trigonal ScAgP2S6 [P-31c], hafnium on the scandium site (HfSc), substitution level 1/4
functional: PBEsol
remark: doubtful
total spin magnetic moment of the cell: 0.105 μ_B
largest on-site spin moment: 0.057 μ_B